Ba2ScAlS5 (space group No. 36) by r²SCAN+rVV10 → electron DOS mass m$_{de}$ 0.70 mₑ, conduction band effective density of states N$_c$ at 300 K 1.5e+19 cm⁻³, energy difference between the first and second conduction bands 0.42 eV, m$_h$ 2.4 mₑ, valence-band density-of-states effective mass 3.5 mₑ, hole effective density of states (Nv) at 300 K 1.6e+20 cm⁻³
vacancy-ordered double perovskite Cs2PdBr6 (space group Fm-3m) by r²SCAN+rVV10 → electron DOS mass m$_{de}$ 1.1 mₑ, conduction band effective density of states N$_c$ at 300 K 2.9e+19 cm⁻³, energy difference between the first and second conduction bands 0.84 eV, m$_h$ 1.7 mₑ, valence-band density-of-states effective mass 6.2 mₑ, hole effective density of states (Nv) at 300 K 3.8e+20 cm⁻³
K2Np2HfSe6 (space group C2/m) by r²SCAN+rVV10 → electron DOS mass m$_{de}$ 0.47 mₑ, conduction band effective density of states N$_c$ at 300 K 8e+18 cm⁻³, energy distance to the next-lowest conduction band with the same spin orientation 0.22 eV, spin splitting between the conduction band edges 0.31 eV, m$_h$ 0.73 mₑ, valence-band density-of-states effective mass 0.91 mₑ
Cs$_3$BS$_3$ (space group P2$_1$/c) by r²SCAN+rVV10 → electron DOS mass m$_{de}$ 3.1 mₑ, conduction band effective density of states N$_c$ at 300 K 1.4e+20 cm⁻³, energy difference between the first and second conduction bands 0.00 eV, m$_h$ 6.0 mₑ, valence-band density-of-states effective mass 9.4 mₑ, hole effective density of states (Nv) at 300 K 7.3e+20 cm⁻³
NaCuNi2F8 (space group Cmmm) by r²SCAN+U → electron DOS mass m$_{de}$ 3.8 mₑ, conduction band effective density of states N$_c$ at 300 K 1.8e+20 cm⁻³, energy distance to the next-lowest conduction band with the same spin orientation 0.54 eV, m$_h$ 12 mₑ, valence-band density-of-states effective mass 20 mₑ, hole effective density of states (Nv) at 300 K 2.2e+21 cm⁻³
Au$_2$ScO$_4$ (space group C2/c) by r2SCAN meta-GGA → electron DOS mass m$_{de}$ 5.3 mₑ, conduction band effective density of states N$_c$ at 300 K 3.1e+20 cm⁻³, energy distance to the next-lowest conduction band with the same spin orientation 0.00 eV, m$_h$ 4.3 mₑ, valence-band density-of-states effective mass 4.0 mₑ, hole effective density of states (Nv) at 300 K 2e+20 cm⁻³
Sr3Th3PuN8 (space group No. 166) by r2SCAN meta-GGA → electron DOS mass m$_{de}$ 6.3 mₑ, conduction band effective density of states N$_c$ at 300 K 4e+20 cm⁻³, energy distance to the next-lowest conduction band with the same spin orientation 0.01 eV, m$_h$ 3.3 mₑ, valence-band density-of-states effective mass 2.8 mₑ, hole effective density of states (Nv) at 300 K 1.2e+20 cm⁻³
NaCa$_2$SbCl$_8$ (space group P2/m) by r²SCAN+rVV10 → electron DOS mass m$_{de}$ 3.6 mₑ, conduction band effective density of states N$_c$ at 300 K 1.7e+20 cm⁻³, energy difference between the first and second conduction bands 0.34 eV, m$_h$ 1.6 mₑ, valence-band density-of-states effective mass 1.8 mₑ, hole effective density of states (Nv) at 300 K 6.2e+19 cm⁻³
LaFeIrO$_6$ (space group P312) by r²SCAN+U → electron DOS mass m$_{de}$ 1.9 mₑ, conduction band effective density of states N$_c$ at 300 K 6.5e+19 cm⁻³, energy distance to the next-lowest conduction band with the same spin orientation 0.37 eV, m$_h$ 5.9 mₑ, valence-band density-of-states effective mass 14 mₑ, hole effective density of states (Nv) at 300 K 1.3e+21 cm⁻³
Nd$_4$Zr$_3$TiO$_{14}$ (space group R$\bar{3}$m) by r2SCAN meta-GGA → electron DOS mass m$_{de}$ 2.6 mₑ, conduction band effective density of states N$_c$ at 300 K 1e+20 cm⁻³, energy difference between the first and second conduction bands 0.17 eV, m$_h$ 1.4 mₑ, valence-band density-of-states effective mass 1.8 mₑ, hole effective density of states (Nv) at 300 K 5.9e+19 cm⁻³
Cu$_2$NiF$_6$ (space group C2/c) by r²SCAN+U → electron DOS mass m$_{de}$ 4.5 mₑ, conduction band effective density of states N$_c$ at 300 K 2.4e+20 cm⁻³, energy distance to the next-lowest conduction band with the same spin orientation 0.12 eV, m$_h$ 5.0 mₑ, valence-band density-of-states effective mass 13 mₑ, hole effective density of states (Nv) at 300 K 1.1e+21 cm⁻³
NaAlSe$_2$ (space group C2/c) by r2SCAN meta-GGA → electron DOS mass m$_{de}$ 0.24 mₑ, conduction band effective density of states N$_c$ at 300 K 3e+18 cm⁻³, energy difference between the first and second conduction bands 0.22 eV, m$_h$ 1.8 mₑ, valence-band density-of-states effective mass 3.3 mₑ, hole effective density of states (Nv) at 300 K 1.5e+20 cm⁻³